DFT results

| crystal | case | method | remark | result |
|---|---|---|---|---|
| aqueous cleavage of the Si-H bond of SiH(SiH3)2-H (a cluster model of silicon) by HF with HCl | 3 further explicit waters, etchant at 1 mol/L, its parts already together, direct path with no adduct | DLPNO-CCSD(T)/CBS//B3LYP-D4 plus ωB97M-V/SMD solvation | this method missed its lab check; the change with temperature is unreliable | base-10 logarithm of the per-bond Eyring rate in s⁻¹ at 80 °C and a pre-associated etchant concentration of 1 mol L⁻¹ -4.2 |
| AcOOH-mediated oxidation of the silicon model compound SiH(SiH3)2–SiH3 at its Si–Si bond in water | 3 further explicit waters, etchant at 1 mol/L, one-step oxidation | DLPNO-CCSD(T)/CBS//B3LYP-D4 plus ωB97M-V/SMD solvation | this method missed its lab check; the change with temperature is unreliable | lg(k/s⁻¹) per bond from Eyring theory at 80 °C and c(etchant) = 1 mol/L -5.0 |
| oxidation of the Si–Si bond in the silicon cluster model SiH2(OH)-SiH2OH by HO2⁻ in aqueous solution | 3 further explicit waters, etchant at 1 mol/L, multistep oxidation | DLPNO-CCSD(T)/CBS//B3LYP-D4 plus ωB97M-V/SMD solvation | this method missed its lab check; the change with temperature is unreliable | lg(k/s⁻¹) per bond from Eyring theory at 80 °C and c(etchant) = 1 mol/L 8.7 |
| breaking of the Zr-O bond in a cluster model of ZrO2, Zr(OH)3-OZr(OH)3, on reaction with NH3 in the aqueous phase | 3 further explicit waters, etchant at 1 mol/L, a path on which the metal first binds the new group | LC-ωPBE-D3(BJ)/SMD//B3LYP-D4 | this method missed its lab check; the change with temperature is unreliable; the metal has fewer neighbors than in many solids, so may react far more easily than its film; the metal may hold too few waters; ωB97M-V's barriers on metals are below measured ones; forms with a further bridge, which can be much lower, were left out | lg(k/s⁻¹) per bond from Eyring theory at 80 °C and c(etchant) = 1 mol/L 2.8 |
| breaking of the Ti-O bond in a cluster model of TiO2, Ti(OH)3-OTi(OH)3, on reaction with HBr in the aqueous phase | 3 further explicit waters, etchant at 1 mol/L, its parts already together, a path on which the metal first binds the new group | ωB97M-V/C-PCM//B3LYP-D4 | this method missed its lab check; the change with temperature is unreliable; the metal has fewer neighbors than in many solids, so may react far more easily than its film; the metal may hold too few waters; ωB97M-V's barriers on metals are below measured ones; forms with a further bridge, which can be much lower, were left out | base-10 logarithm of the per-bond Eyring rate in s⁻¹ at 80 °C and a pre-associated etchant concentration of 1 mol L⁻¹ 4.1 |
| breaking of the Al-O bond in a cluster model of Al2O3, Al(OH)2(H2O)-OAl(OH)2(H2O), on reaction with HBr in the aqueous phase | 3 further explicit waters, etchant at 1 mol/L, its parts already together, direct path with no adduct | ωB97M-V/C-PCM//B3LYP-D4 | this method missed its lab check; the change with temperature is unreliable; the metal has fewer neighbors than in many solids, so may react far more easily than its film; the metal may hold too few waters; ωB97M-V's barriers on metals are below measured ones; forms with a further bridge, which can be much lower, were left out | base-10 logarithm of the per-bond Eyring rate in s⁻¹ at 80 °C and a pre-associated etchant concentration of 1 mol L⁻¹ 5.3 |
| the aqueous oxidation of the Ge-Si bond of GeH2(SiH3)-SiH3 (a cluster model of SiGe) by H2O2 with NH3 | 3 further explicit waters, etchant at 1 mol/L, its parts already together, multistep oxidation | LC-ωPBE-D3(BJ)/SMD//B3LYP-D4 | this method missed its lab check; the change with temperature is unreliable; the vibrations don't confirm a saddle; ωB97M-V's barriers for Ge and SiGe are far above those from measured etch rates | base-10 logarithm of the per-bond Eyring rate in s⁻¹ at 80 °C and a pre-associated etchant concentration of 1 mol L⁻¹ -3.7 |
| aqueous cleavage of the Hf-O bond of Hf(OH)3-OTi(OH)3 (a cluster model of doped or mixed HfO2) by HF | 3 further explicit waters, etchant at 1 mol/L, a path on which the metal first binds the new group | PBE0-D3(BJ)/SMD//B3LYP-D4 | this method missed its lab check; the change with temperature is unreliable; the metal has fewer neighbors than in many solids, so may react far more easily than its film; the metal may hold too few waters; ωB97M-V's barriers on metals are below measured ones; forms with a further bridge, which can be much lower, were left out | lg(k/s⁻¹) per bond from Eyring theory at 80 °C and c(etchant) = 1 mol/L 3.3 |
| aqueous cleavage of the Si-F bond of Si(OSiH3)3-F (a cluster model of fluorinated SiO2) by H3PO4 | 3 further explicit waters, etchant at 1 mol/L, associative path | ωB97M-V/C-PCM//B3LYP-D4 | this method missed its lab check; the change with temperature is unreliable | lg(k/s⁻¹) per bond from Eyring theory at 80 °C and c(etchant) = 1 mol/L -0.8; lg(k/s⁻¹) per bond from Eyring theory at 160 °C and c(etchant) = 1 mol/L -0.5 |
| aqueous cleavage of the Si-H bond of Si-H on the dimer of a nine-atom cage cut from Si(100) and capped with H (a cluster model of silicon) by OH⁻ | 3 further explicit waters, etchant at 1 mol/L, associative path | PBE0-D3(BJ)/SMD//B3LYP-D4 | this method missed its lab check; the change with temperature is unreliable | lg(k/s⁻¹) per bond from Eyring theory at 80 °C and c(etchant) = 1 mol/L 0.8 |
| oxidation of the germanium model compound GeH(GeH3)(OH)–GeH3 at its Ge–Ge bond by the HO2⁻ anion in water | 3 further explicit waters, etchant at 1 mol/L, one-step oxidation | PBE0-D3(BJ)/SMD//B3LYP-D4 | this method missed its lab check; the change with temperature is unreliable; ωB97M-V's barriers for Ge and SiGe are far above those from measured etch rates | lg(k/s⁻¹) per bond from Eyring theory at 80 °C and c(etchant) = 1 mol/L 0.6 |
| Ge-H oxidation of the Ge model cluster GeH(GeH3)2-H by HO2⁻(aq) | 2 further explicit waters, etchant at 1 mol/L, one-step oxidation | r²SCAN-D4/SMD//B3LYP-D4 | this method missed its lab check; the change with temperature is unreliable; B3LYP-D4 and ωB97M-V disagree, so the saddle may be misplaced; ωB97M-V's barriers for Ge and SiGe are far above those from measured etch rates | lg(k/s⁻¹) per bond from Eyring theory at 80 °C and c(etchant) = 1 mol/L -0.8 |
| the aqueous cleavage of the Si-N bond of Si(OH)3-NH2 (a cluster model of silicon nitride) by water | 1 further explicit water, in pure water, associative path | LC-ωPBE-D3(BJ)/SMD//B3LYP-D4 | this method missed its lab check; the change with temperature is unreliable; ωB97M-V's Si-N barriers are far below those from measured etch rates | log10 of the pseudo-first-order Eyring rate constant per bond in s⁻¹ at 80 °C in pure water 2.0; log10 of the pseudo-first-order Eyring rate constant per bond in s⁻¹ at 160 °C in pure water 2.4 |
| OH⁻-induced splitting of GeH2(SiH3)-SiH3 (SiGe model cluster) at its Ge–Si bond under aqueous conditions | 3 further explicit waters, etchant at 1 mol/L, direct path with no adduct | r²SCAN-D4/SMD//B3LYP-D4 | this method missed its lab check; the change with temperature is unreliable; ωB97M-V's barriers for Ge and SiGe are far above those from measured etch rates | lg(k/s⁻¹) per bond from Eyring theory at 80 °C and c(etchant) = 1 mol/L -7.3 |
| aqueous-phase scission of the silicon–tin bond in SiH2(OH)-SnH3 (a molecular model for SiGeSn) by the F⁻ ion | 3 further explicit waters, etchant at 1 mol/L, direct path with no adduct | PBE0-D3(BJ)/SMD//B3LYP-D4 | this method missed its lab check; the change with temperature is unreliable; a lower path may exist | lg(k/s⁻¹) per bond from Eyring theory at 80 °C and c(etchant) = 1 mol/L 3.7 |
| HF2⁻-induced splitting of In(OH)F(H2O)-NHIn(OH)2(H2O) (InN model cluster) at its In–N bond under aqueous conditions | 3 further explicit waters, etchant at 1 mol/L, a path on which the metal first binds the new group | ωB97M-V/C-PCM//B3LYP-D4 | this method missed its lab check; the change with temperature is unreliable; the metal has fewer neighbors than in many solids, so may react far more easily than its film; the metal may hold too few waters; ωB97M-V's barriers on metals are below measured ones; forms with a further bridge, which can be much lower, were left out | lg(k/s⁻¹) per bond from Eyring theory at 80 °C and c(etchant) = 1 mol/L 1.2 |
| Ge–H bond-breaking reaction between the NH2O⁻ anion and the Ge model cluster GeH(GeH3)2-H with water as solvent | 3 further explicit waters, etchant at 1 mol/L, direct path with no adduct | LC-ωPBE-D3(BJ)/SMD//B3LYP-D4 | this method missed its lab check; the change with temperature is unreliable; ωB97M-V's barriers for Ge and SiGe are far above those from measured etch rates | lg(k/s⁻¹) per bond from Eyring theory at 80 °C and c(etchant) = 1 mol/L -8.1 |
| splitting of the Si–N linkage of Si(OSiH3)2(OH)-NHSiH3 (a molecular model of silicon oxynitride) by the OH⁻ anion in aqueous media | 3 further explicit waters, etchant at 1 mol/L, associative path | PBE0-D3(BJ)/SMD//B3LYP-D4 | this method missed its lab check; the change with temperature is unreliable; ωB97M-V's Si-N barriers are far below those from measured etch rates | lg(k/s⁻¹) per bond from Eyring theory at 80 °C and c(etchant) = 1 mol/L 4.9 |
| OH⁻-induced splitting of Si(OH)3-OSiF3 (SiO2 model cluster) at its Si–O bond under aqueous conditions | 3 further explicit waters, etchant at 1 mol/L, associative path | ωB97M-V/C-PCM//B3LYP-D4 | this method missed its lab check; the change with temperature is unreliable | lg(k/s⁻¹) per bond from Eyring theory at 80 °C and c(etchant) = 1 mol/L 5.8 |
| the aqueous cleavage of the Si-O bond of SiF2-O in the ring SiF2O(SiH2O) (a cluster model of strained SiO2) by HF | 3 further explicit waters, etchant at 1 mol/L, associative path | ωB97M-V/C-PCM//B3LYP-D4 | this method missed its lab check; the change with temperature is unreliable; rough, as its top isn't a saddle | lg(k/s⁻¹) per bond from Eyring theory at 80 °C and c(etchant) = 1 mol/L 6.4 |
| the aqueous cleavage of the Si-Si bond of Si(GeH3)(SiH3)(OH)-SiH3 (a cluster model of SiGe) by F⁻ | 3 further explicit waters, etchant at 1 mol/L, associative path | ωB97M-V/C-PCM//B3LYP-D4 | this method missed its lab check; the change with temperature is unreliable | lg(k/s⁻¹) per bond from Eyring theory at 80 °C and c(etchant) = 1 mol/L 2.5 |
| borosilicate glass Si-O scission by HF2⁻ (aqueous, cluster model Si(OH)3-OB(OH)2) | 3 further explicit waters, etchant at 1 mol/L, associative path | ωB97M-V/C-PCM//B3LYP-D4 | this method missed its lab check; the change with temperature is unreliable | lg(k/s⁻¹) per bond from Eyring theory at 80 °C and c(etchant) = 1 mol/L 5.9 |
| aqueous cleavage of the Si-Si bond of SiF-Si at a corner of a ten-atom cage cut from silicon and capped with H, as on a (111) face (a cluster model of silicon) by F⁻ | 3 further explicit waters, etchant at 1 mol/L, associative path | r²SCAN-D4/SMD//B3LYP-D4 | this method missed its lab check; the change with temperature is unreliable; rough, as its top isn't a saddle; B3LYP-D4 and ωB97M-V disagree, so the saddle may be misplaced | lg(k/s⁻¹) per bond from Eyring theory at 80 °C and c(etchant) = 1 mol/L -0.3 |
| aqueous Ge–Ge bond scission in the Ge model cluster Ge(GeH3)(OH)2–GeH3 by HCl | 3 further explicit waters, etchant at 1 mol/L, its parts already together, direct path with no adduct | r²SCAN-D4/SMD//B3LYP-D4 | this method missed its lab check; the change with temperature is unreliable; ωB97M-V's barriers for Ge and SiGe are far above those from measured etch rates | base-10 logarithm of the per-bond Eyring rate in s⁻¹ at 80 °C and a pre-associated etchant concentration of 1 mol L⁻¹ -7.0 |
| OH⁻-induced splitting of Si(CH3)(NH2)2-NHSiH3 (SiCN model cluster) at its Si–N bond under aqueous conditions | 3 further explicit waters, etchant at 1 mol/L, associative path | PBE0-D3(BJ)/SMD//B3LYP-D4 | this method missed its lab check; the change with temperature is unreliable; ωB97M-V's Si-N barriers are far below those from measured etch rates | lg(k/s⁻¹) per bond from Eyring theory at 80 °C and c(etchant) = 1 mol/L 0.6 |
| Si nitride Si-N bond cleavage by F⁻ (Si(OH)3-NHSiH3 cluster, water as solvent) | 3 further explicit waters, etchant at 1 mol/L, associative path | PBE0-D3(BJ)/SMD//B3LYP-D4 | this method missed its lab check; the change with temperature is unreliable; ωB97M-V's Si-N barriers are far below those from measured etch rates | lg(k/s⁻¹) per bond from Eyring theory at 80 °C and c(etchant) = 1 mol/L 2.0 |
| the aqueous cleavage of the Ge-Ge bond of Ge(GeH3)(OH)2-GeH3 (a cluster model of germanium) by F⁻ | 3 further explicit waters, etchant at 1 mol/L, direct path with no adduct | ωB97M-V/C-PCM//B3LYP-D4 | this method missed its lab check; the change with temperature is unreliable; ωB97M-V's barriers for Ge and SiGe are far above those from measured etch rates | lg(k/s⁻¹) per bond from Eyring theory at 80 °C and c(etchant) = 1 mol/L -3.5 |
| Ge–Ge bond oxidation in Ge(OH)3-GeH3 (a germanium cluster model) by H2O2 in aqueous solution | 3 further explicit waters, etchant at 1 mol/L, multistep oxidation | LC-ωPBE-D3(BJ)/SMD//B3LYP-D4 | this method missed its lab check; the change with temperature is unreliable; ωB97M-V's barriers for Ge and SiGe are far above those from measured etch rates | lg(k/s⁻¹) per bond from Eyring theory at 80 °C and c(etchant) = 1 mol/L -10.7 |
| reaction in which aqueous F⁻ cleaves the Si-H bond of Si(OH)3-H | 3 further explicit waters, etchant at 1 mol/L, associative path | DLPNO-CCSD(T)/CBS//B3LYP-D4 plus ωB97M-V/SMD solvation | this method missed its lab check; the change with temperature is unreliable | lg(k/s⁻¹) per bond from Eyring theory at 80 °C and c(etchant) = 1 mol/L -0.8 |
| the aqueous cleavage of the Zr-O bond of Zr(OH)3-OZr(OH)3 (a cluster model of ZrO2) by HBr | 3 further explicit waters, etchant at 1 mol/L, its parts already together, a path on which the metal first binds the new group | ωB97M-V/C-PCM//B3LYP-D4 | this method missed its lab check; the change with temperature is unreliable; the metal has fewer neighbors than in many solids, so may react far more easily than its film; the metal may hold too few waters; ωB97M-V's barriers on metals are below measured ones; forms with a further bridge, which can be much lower, were left out | base-10 logarithm of the per-bond Eyring rate in s⁻¹ at 80 °C and a pre-associated etchant concentration of 1 mol L⁻¹ 3.8 |
| hydrolysis of the Si–C bond in Si(OH)3-CH2SiH3 (a cluster model of SiC or SiCO) by water in aqueous solution | no further explicit waters, etchant at 1 mol/L, direct path with no adduct | ωB97M-V/C-PCM//B3LYP-D4 | this method missed its lab check; the change with temperature is unreliable | log10 of the pseudo-first-order Eyring rate constant per bond in s⁻¹ at 80 °C in pure water -18.4; log10 of the pseudo-first-order Eyring rate constant per bond in s⁻¹ at 160 °C in pure water -13.6 |
| the aqueous cleavage of the Si-N bond of Si(OH)3-NHSiH3 (a cluster model of silicon nitride) by H2SO4 | 3 further explicit waters, etchant at 1 mol/L, its parts already together, associative path | PBE0-D3(BJ)/SMD//B3LYP-D4 | this method missed its lab check; the change with temperature is unreliable; ωB97M-V's Si-N barriers are far below those from measured etch rates | base-10 logarithm of the per-bond Eyring rate in s⁻¹ at 80 °C and a pre-associated etchant concentration of 1 mol L⁻¹ 6.8; base-10 logarithm of the per-bond Eyring rate in s⁻¹ at 160 °C and a pre-associated etchant concentration of 1 mol L⁻¹ 5.9 |